Relaxed structures from a DFT study of CH2CCHCC adsorbed on Al-terminated NiAl(100)

They can include metastable forms and reference structures, such as a clean host or a free molecule. Learned potentials proposed many of the starting structures, and made any amorphous part.

A slab (Al48C5H3Ni36), relaxed in rev-vdW-DF2 with the first 48 atoms held:
92
Lattice="10.3862 0 0 -3.9947 9.5872 0 0 0 25" pbc="T T F"
Al 1.997 0.4 6
Al 5.992 1.198 6
Al -0.399 1.997 6
Al 3.595 2.796 6
Al 7.59 3.595 6
Al 1.198 4.394 6
Al 5.193 5.193 6
Al -1.198 5.992 6
Al 2.796 6.791 6
Al 6.791 7.59 6
Al 0.399 8.389 6
Al 4.394 9.188 6
Ni 0 0 7.44
Ni 3.995 0.799 7.44
Ni 7.989 1.598 7.44
Ni 1.598 2.397 7.44
Ni 5.593 3.196 7.44
Ni -0.799 3.995 7.44
Ni 3.196 4.794 7.44
Ni 7.19 5.593 7.44
Ni 0.799 6.392 7.44
Ni 4.794 7.19 7.44
Ni -1.598 7.989 7.44
Ni 2.397 8.788 7.44
Al 1.997 0.4 8.881
Al 5.992 1.198 8.881
Al -0.399 1.997 8.881
Al 3.595 2.796 8.881
Al 7.59 3.595 8.881
Al 1.198 4.394 8.881
Al 5.193 5.193 8.881
Al -1.198 5.992 8.881
Al 2.796 6.791 8.881
Al 6.791 7.59 8.881
Al 0.399 8.389 8.881
Al 4.394 9.188 8.881
Ni 0 0 10.321
Ni 3.995 0.799 10.321
Ni 7.989 1.598 10.321
Ni 1.598 2.397 10.321
Ni 5.593 3.196 10.321
Ni -0.799 3.995 10.321
Ni 3.196 4.794 10.321
Ni 7.19 5.593 10.321
Ni 0.799 6.392 10.321
Ni 4.794 7.19 10.321
Ni -1.598 7.989 10.321
Ni 2.397 8.788 10.321
Al 6.819 7.6 11.749
Al 4.384 9.21 11.749
Al 1.979 0.376 11.757
Al 5.992 1.171 11.754
Al -0.403 2 11.76
Al 3.589 2.822 11.751
Al 7.604 3.588 11.757
Al 1.195 4.423 11.782
Al 5.183 5.181 11.75
Al -1.151 6.011 11.809
Al 2.757 6.789 11.784
Al 0.407 8.363 11.804
Ni 3.943 0.816 13.14
Ni 7.216 5.591 13.148
Ni 4.797 7.213 13.064
Ni 1.608 2.384 13.169
Ni 5.623 3.143 13.195
Ni -0.779 4.003 13.199
Ni 10.339 0.026 13.282
Ni 7.976 1.606 13.263
Ni 3.106 4.86 13.308
Ni -1.568 7.964 13.334
Ni 2.437 8.756 13.28
Ni 0.868 6.425 13.514
Al 5.114 5.048 14.502
Al 6.739 7.591 14.546
Al 1.99 0.407 14.599
Al 5.918 1.202 14.583
Al -0.365 2.038 14.616
Al 3.578 2.769 14.573
Al 7.619 3.559 14.635
Al 4.388 9.263 14.644
Al 1.179 4.322 14.668
Al 0.425 8.492 14.673
Al -1.178 5.994 14.769
Al 3.02 6.848 14.795
C 7.495 5.344 15.575
C 6.214 5.859 15.904
C 4.394 7.572 16.293
C 5.775 7.094 16.469
C 4.122 8.871 16.773
H 3.086 9.208 16.88
H 6.395 7.619 17.219
H 4.851 9.393 17.407

A slab (Al48C5H3Ni36), relaxed in rev-vdW-DF2 with the first 48 atoms held:
92
Lattice="10.3862 0 0 -3.9947 9.5872 0 0 0 25" pbc="T T F"
Al 1.997 0.4 6
Al 5.992 1.198 6
Al -0.399 1.997 6
Al 3.595 2.796 6
Al 7.59 3.595 6
Al 1.198 4.394 6
Al 5.193 5.193 6
Al -1.198 5.992 6
Al 2.796 6.791 6
Al 6.791 7.59 6
Al 0.399 8.389 6
Al 4.394 9.188 6
Ni 0 0 7.44
Ni 3.995 0.799 7.44
Ni 7.989 1.598 7.44
Ni 1.598 2.397 7.44
Ni 5.593 3.196 7.44
Ni -0.799 3.995 7.44
Ni 3.196 4.794 7.44
Ni 7.19 5.593 7.44
Ni 0.799 6.392 7.44
Ni 4.794 7.19 7.44
Ni -1.598 7.989 7.44
Ni 2.397 8.788 7.44
Al 1.997 0.4 8.881
Al 5.992 1.198 8.881
Al -0.399 1.997 8.881
Al 3.595 2.796 8.881
Al 7.59 3.595 8.881
Al 1.198 4.394 8.881
Al 5.193 5.193 8.881
Al -1.198 5.992 8.881
Al 2.796 6.791 8.881
Al 6.791 7.59 8.881
Al 0.399 8.389 8.881
Al 4.394 9.188 8.881
Ni 0 0 10.321
Ni 3.995 0.799 10.321
Ni 7.989 1.598 10.321
Ni 1.598 2.397 10.321
Ni 5.593 3.196 10.321
Ni -0.799 3.995 10.321
Ni 3.196 4.794 10.321
Ni 7.19 5.593 10.321
Ni 0.799 6.392 10.321
Ni 4.794 7.19 10.321
Ni -1.598 7.989 10.321
Ni 2.397 8.788 10.321
Al 2.024 0.391 11.746
Al 3.597 2.808 11.745
Al 6.013 1.196 11.758
Al -0.417 1.996 11.758
Al 7.556 3.601 11.759
Al 1.17 4.393 11.766
Al 5.166 5.196 11.774
Al -1.217 6.009 11.776
Al 2.802 6.786 11.786
Al 6.807 7.578 11.781
Al 0.423 8.371 11.754
Al 4.424 9.201 11.775
Ni 1.613 2.362 13.144
Ni 4.059 0.802 13.17
Ni 5.562 3.158 13.249
Ni -0.93 4.014 13.237
Ni 0.785 6.366 13.226
Ni 4.817 7.223 13.238
Ni 7.947 1.659 13.25
Ni 3.1 4.732 13.338
Ni 7.143 5.538 13.293
Ni -1.548 8.058 13.293
Ni 2.465 8.826 13.282
Ni -3.872 9.58 13.271
Al -0.388 2.01 14.528
Al 3.547 2.74 14.615
Al 1.073 4.336 14.6
Al 5.121 5.191 14.571
Al -1.207 6.031 14.599
Al 2.797 6.794 14.597
Al 6.811 7.559 14.615
Al 0.465 8.378 14.564
Al 4.484 9.242 14.585
Al 2.036 0.425 14.678
Al 6.025 1.171 14.743
Al 7.554 3.616 14.758
C 2.888 1.358 16.188
C 6.161 2.157 16.531
C 7.386 2.938 16.706
C 3.801 1.93 16.834
H 8.302 2.326 16.778
C 5.026 2.462 17.264
H 7.361 3.69 17.512
H 5.047 3.182 18.092

A slab (Al48C5H3Ni36), relaxed in rev-vdW-DF2 with the first 48 atoms held:
92
Lattice="10.3862 0 0 -3.9947 9.5872 0 0 0 25" pbc="T T F"
Al 1.997 0.4 6
Al 5.992 1.198 6
Al -0.399 1.997 6
Al 3.595 2.796 6
Al 7.59 3.595 6
Al 1.198 4.394 6
Al 5.193 5.193 6
Al -1.198 5.992 6
Al 2.796 6.791 6
Al 6.791 7.59 6
Al 0.399 8.389 6
Al 4.394 9.188 6
Ni 0 0 7.44
Ni 3.995 0.799 7.44
Ni 7.989 1.598 7.44
Ni 1.598 2.397 7.44
Ni 5.593 3.196 7.44
Ni -0.799 3.995 7.44
Ni 3.196 4.794 7.44
Ni 7.19 5.593 7.44
Ni 0.799 6.392 7.44
Ni 4.794 7.19 7.44
Ni -1.598 7.989 7.44
Ni 2.397 8.788 7.44
Al 1.997 0.4 8.881
Al 5.992 1.198 8.881
Al -0.399 1.997 8.881
Al 3.595 2.796 8.881
Al 7.59 3.595 8.881
Al 1.198 4.394 8.881
Al 5.193 5.193 8.881
Al -1.198 5.992 8.881
Al 2.796 6.791 8.881
Al 6.791 7.59 8.881
Al 0.399 8.389 8.881
Al 4.394 9.188 8.881
Ni 0 0 10.321
Ni 3.995 0.799 10.321
Ni 7.989 1.598 10.321
Ni 1.598 2.397 10.321
Ni 5.593 3.196 10.321
Ni -0.799 3.995 10.321
Ni 3.196 4.794 10.321
Ni 7.19 5.593 10.321
Ni 0.799 6.392 10.321
Ni 4.794 7.19 10.321
Ni -1.598 7.989 10.321
Ni 2.397 8.788 10.321
Al 6.008 1.209 11.748
Al 7.581 3.589 11.734
Al 0.393 8.367 11.748
Al 1.982 0.412 11.78
Al -0.386 1.971 11.772
Al 3.582 2.803 11.782
Al 1.235 4.392 11.761
Al 5.163 5.188 11.787
Al -1.193 6.013 11.752
Al 2.801 6.771 11.767
Al 6.778 7.623 11.774
Al 4.406 9.185 11.769
Ni 4.033 0.768 13.141
Ni -0.776 3.993 13.083
Ni 7.177 5.615 13.127
Ni 4.772 7.192 13.215
Ni 2.377 8.785 13.161
Ni 8.036 1.572 13.251
Ni 1.558 2.42 13.289
Ni 5.57 3.201 13.264
Ni 0.856 6.356 13.272
Ni -1.628 8.026 13.256
Ni -0.006 0.015 13.374
Ni 3.192 4.774 13.386
Al 7.597 3.602 14.476
Al 2.062 0.42 14.633
Al 5.997 1.181 14.581
Al 3.607 2.703 14.627
Al -1.133 6.067 14.555
Al 2.809 6.843 14.641
Al 0.406 8.406 14.587
Al 4.332 9.164 14.638
Al -0.425 1.996 14.731
Al 1.13 4.384 14.669
Al 5.171 5.17 14.734
Al 6.761 7.59 14.658
C 6.878 5.788 15.563
C 8.133 5.217 15.958
C -0.583 3.321 16.291
C 8.435 3.904 16.42
C 0.541 4.001 16.771
H 1.478 3.44 16.902
H 7.719 3.315 17.021
H 0.432 4.894 17.399

A slab (Al48C5H3Ni36), relaxed in rev-vdW-DF2 with the first 48 atoms held:
92
Lattice="10.3862 0 0 -3.9947 9.5872 0 0 0 25" pbc="T T F"
Al 1.997 0.4 6
Al 5.992 1.198 6
Al -0.399 1.997 6
Al 3.595 2.796 6
Al 7.59 3.595 6
Al 1.198 4.394 6
Al 5.193 5.193 6
Al -1.198 5.992 6
Al 2.796 6.791 6
Al 6.791 7.59 6
Al 0.399 8.389 6
Al 4.394 9.188 6
Ni 0 0 7.44
Ni 3.995 0.799 7.44
Ni 7.989 1.598 7.44
Ni 1.598 2.397 7.44
Ni 5.593 3.196 7.44
Ni -0.799 3.995 7.44
Ni 3.196 4.794 7.44
Ni 7.19 5.593 7.44
Ni 0.799 6.392 7.44
Ni 4.794 7.19 7.44
Ni -1.598 7.989 7.44
Ni 2.397 8.788 7.44
Al 1.997 0.4 8.881
Al 5.992 1.198 8.881
Al -0.399 1.997 8.881
Al 3.595 2.796 8.881
Al 7.59 3.595 8.881
Al 1.198 4.394 8.881
Al 5.193 5.193 8.881
Al -1.198 5.992 8.881
Al 2.796 6.791 8.881
Al 6.791 7.59 8.881
Al 0.399 8.389 8.881
Al 4.394 9.188 8.881
Ni 0 0 10.321
Ni 3.995 0.799 10.321
Ni 7.989 1.598 10.321
Ni 1.598 2.397 10.321
Ni 5.593 3.196 10.321
Ni -0.799 3.995 10.321
Ni 3.196 4.794 10.321
Ni 7.19 5.593 10.321
Ni 0.799 6.392 10.321
Ni 4.794 7.19 10.321
Ni -1.598 7.989 10.321
Ni 2.397 8.788 10.321
Al 2.001 0.401 11.705
Al 6.78 7.578 11.745
Al 0.416 8.359 11.735
Al 4.377 9.206 11.728
Al 6.013 1.212 11.77
Al -0.42 2.066 11.791
Al 3.613 2.798 11.762
Al 7.595 3.636 11.82
Al 1.171 4.405 11.817
Al 5.216 5.19 11.788
Al -1.191 5.931 11.803
Al 2.781 6.753 11.773
Ni 10.35 0.041 13.073
Ni 1.626 2.392 13.142
Ni -1.571 7.93 13.073
Ni 2.411 8.749 13.116
Ni 4.005 0.798 13.222
Ni 3.214 4.747 13.217
Ni 4.788 7.216 13.225
Ni 8.002 1.685 13.306
Ni 5.593 3.166 13.283
Ni 7.21 5.722 13.376
Ni 0.711 6.31 13.44
Ni -0.809 4.025 13.516
Al 2.015 0.278 14.417
Al 0.487 8.423 14.525
Al 4.316 9.195 14.545
Al 6.013 1.139 14.617
Al 5.169 5.215 14.614
Al 2.81 6.756 14.596
Al 6.676 7.772 14.649
Al -0.404 1.87 14.742
Al 3.659 2.76 14.72
Al 7.529 3.663 14.681
Al 1.251 4.325 14.761
Al -1.277 6.2 14.903
C 1.888 2.625 15.646
C 1.115 1.462 15.994
C -2.624 8.451 16.209
C 1.712 0.214 16.522
C -1.804 7.295 16.676
H 2.602 0.369 17.16
H -2.431 6.553 17.201
H -0.952 7.562 17.327

A slab (Al48C5H3Ni36), relaxed in rev-vdW-DF2 with the first 48 atoms held:
92
Lattice="10.3862 0 0 -3.9947 9.5872 0 0 0 25" pbc="T T F"
Al 1.997 0.4 6
Al 5.992 1.198 6
Al -0.399 1.997 6
Al 3.595 2.796 6
Al 7.59 3.595 6
Al 1.198 4.394 6
Al 5.193 5.193 6
Al -1.198 5.992 6
Al 2.796 6.791 6
Al 6.791 7.59 6
Al 0.399 8.389 6
Al 4.394 9.188 6
Ni 0 0 7.44
Ni 3.995 0.799 7.44
Ni 7.989 1.598 7.44
Ni 1.598 2.397 7.44
Ni 5.593 3.196 7.44
Ni -0.799 3.995 7.44
Ni 3.196 4.794 7.44
Ni 7.19 5.593 7.44
Ni 0.799 6.392 7.44
Ni 4.794 7.19 7.44
Ni -1.598 7.989 7.44
Ni 2.397 8.788 7.44
Al 1.997 0.4 8.881
Al 5.992 1.198 8.881
Al -0.399 1.997 8.881
Al 3.595 2.796 8.881
Al 7.59 3.595 8.881
Al 1.198 4.394 8.881
Al 5.193 5.193 8.881
Al -1.198 5.992 8.881
Al 2.796 6.791 8.881
Al 6.791 7.59 8.881
Al 0.399 8.389 8.881
Al 4.394 9.188 8.881
Ni 0 0 10.321
Ni 3.995 0.799 10.321
Ni 7.989 1.598 10.321
Ni 1.598 2.397 10.321
Ni 5.593 3.196 10.321
Ni -0.799 3.995 10.321
Ni 3.196 4.794 10.321
Ni 7.19 5.593 10.321
Ni 0.799 6.392 10.321
Ni 4.794 7.19 10.321
Ni -1.598 7.989 10.321
Ni 2.397 8.788 10.321
Al 7.615 3.591 11.741
Al 5.175 5.214 11.747
Al 6.784 7.607 11.746
Al 1.981 0.385 11.778
Al 5.999 1.204 11.76
Al -0.395 1.951 11.791
Al 3.58 2.809 11.755
Al 1.23 4.394 11.777
Al -1.18 5.977 11.755
Al 2.801 6.81 11.791
Al 0.38 8.382 11.77
Al 4.379 9.2 11.8
Ni 3.991 0.843 13.15
Ni 5.598 3.239 13.138
Ni -0.713 3.93 13.188
Ni 7.162 5.638 13.166
Ni 0.811 6.412 13.247
Ni 4.865 7.199 13.247
Ni 7.917 1.625 13.344
Ni 1.624 2.364 13.315
Ni 3.236 4.766 13.32
Ni -1.669 7.91 13.254
Ni 2.296 8.867 13.323
Ni 6.416 9.498 13.331
Al 7.63 3.688 14.508
Al 2.046 0.355 14.61
Al -0.404 1.946 14.614
Al 1.218 4.407 14.62
Al 5.186 5.201 14.626
Al -1.176 5.915 14.561
Al 2.815 6.835 14.582
Al 0.304 8.4 14.605
Al 4.352 9.176 14.599
Al 5.909 1.272 14.688
Al 3.622 2.748 14.677
Al 6.829 7.536 14.803
C 5.008 2.332 16.188
C 5.827 5.516 16.494
C 6.34 6.885 16.711
H 5.495 7.58 16.891
C 5.422 3.242 16.961
C 5.925 4.466 17.399
H 7.06 6.995 17.54
H 6.325 4.587 18.414
